compound, case, theory, remark, result
"Ru(0001), with a quarter layer of O in hcp hollows (2×2)", "Br atom (bonded to H, and to Ru of the surface; donating an H bond to O) of intact adsorbed HBr, coverage 0.99 per nm²", r²SCAN ΔSCF on r²SCAN+rVV10 geometries, "not checked against measurements; at best metastable, as a reacted form is lower", "core-level Br 3d5/2 binding-energy shift (relative to Br bonded to H in gaseous HBr, after adding the adsorbate-free surface's work function) -1.63 eV; initial-state part of the Br 3d5/2 shift (relative to Br bonded to H in gaseous HBr, after adding the adsorbate-free surface's work function) 1.58 eV; final-state (screening) part of the Br 3d5/2 shift (relative to Br bonded to H in gaseous HBr, after adding the adsorbate-free surface's work function) -3.21 eV"
F-terminated α-quartz SiO₂(0001) (9.7 F/nm²), "etch step (*O)2SiF2 + CHF3(g) → (*O)SiF3 + *OCHF2 (CHF3 breaking the Si-O back bond), 1.44 nm² cell", r²SCAN+rVV10, charges from the smooth valence density, total Bader charge of the atoms that came from the gas (at the transition state) -0.07 e; total Bader charge of the atoms that came from the gas (with the products adsorbed) -0.24 e
zircon-type ZrSiO₄, "vacancy on the Si sublattice (VSi), charge -1, spin 1/2, about C1 symmetry, nucleus: O with 1 O at 1.31 Å and 2 Zr at 2.20 to 2.32 Å, 1.31 Å from the atom with the most spin", HSE06, the state is in doubt, isotropic ¹⁷O hyperfine coupling a -27.5 MHz; axial ¹⁷O hyperfine coupling b (A∥ = a + 2b) -49.9 MHz; quadrupole coupling eQVzz/h of ¹⁷O -13.8 MHz; field-gradient asymmetry η 0.40; net spin on the atom (in its Voronoi cell) 0.275 electrons; net s spin on the atom (in its PAW sphere) 0.005 electrons
the reaction Ni(CH3CH(CH3)NC(CH2)NCH(CH3)CH3)* → Ni* + CH3CH(CH3)NC(CH2)NCH(CH3)CH3* on Ni/Si-terminated NiSi(111), -, optB88-vdW//rev-vdW-DF2, the same calculation in rev-vdW-DF2 missed its lab check, activation barrier from the adsorbed reactant 0.71 eV